Calculated properties

RPBE//rev-vdW-DF2 predicts that the reaction Mo((CH3)3CN)2(N(CH3)2)2* → Mo(CH3C(CH2)(CH3)N)((CH3)3CN)(N(CH3)2)2* + H* on Mo(110) precovered with 4.6 O per nm² (1.75 nm² cell) has a TS energy vs. gas-phase reactant of 1.73 eV and a transition-state energy relative to that on the clean surface, both referenced to the gas phase of 1.22 eV.

PBEsol on HSE06 geometries predicts that P on Si's site next to interstitial C in 4H-SiC (space group P63mc) (4H polytype, charge +1, spin 1, on the hexagonal site of Si, about Cs symmetry, nucleus: C with 4 Si at 1.85 to 1.89 Å, 2.73 Å from the atom with the most spin, mean of 2 alike) has an isotropic HFCC for ¹³C of 15.1 MHz, a dipolar ¹³C hyperfine coupling constant T (A∥ = a_iso + 2T) of 2.09 MHz and an integrated spin magnetization in the atom's Voronoi volume of 0.042 electrons.

HSE06 on r2SCAN geometries predicts that an In atom (bonded to 6 O; to 5 O without the defect; 3.13 Å from the defect) at interstitial H (charge -1; as a hydroxyl; nearest metals Ga at 2.5 Å, In at 2.6 Å, In at 2.8 Å, In at 2.8 Å and In at 3.1 Å) in reduced-density amorphous InGaZnO4 (ρ = 5.24 g cm⁻³) (remark: such values missed their lab check, which had only other elements; a learned potential made the glass; metals trap two of the electrons, and in HSE06 such forms are almost never as stable as charge +1) has a ¹¹⁵In nuclear quadrupole coupling constant (C_Q) of 227 MHz.

LDA gives wurtzite Al0.75Sc0.25N alloyed with La at 16.7% of the cation sites ((0001) film at -2% biaxial strain, one quasi-random Al28Sc12La8N48 cell) (remark: not checked against measurements) an open-circuit longitudinal sound velocity along the c axis of 7.74 km s⁻¹.